First-principles data

Crystal  Case  Functional  Remark  Nuclear quadrupole interaction constant C_Q(¹¹⁵In) [MHz]
InGaZnO₄ (amorphous, quench rate = 270 K/ps)  In atom (bonded to 5 O; 3.31 Å from the defect) at an O vacancy (charge +2; the missing O was bonded to 1 In, 1 Ga and 1 Zn; nearest metals Zn at 2.0 Å, In at 2.3 Å, Ga at 2.5 Å, Zn at 3.1 Å and In at 3.3 Å)  LAK on r²SCAN geometries  such values missed their lab check, which had only other elements; a learned potential made the glass; the sign means little, as η is near 1  -152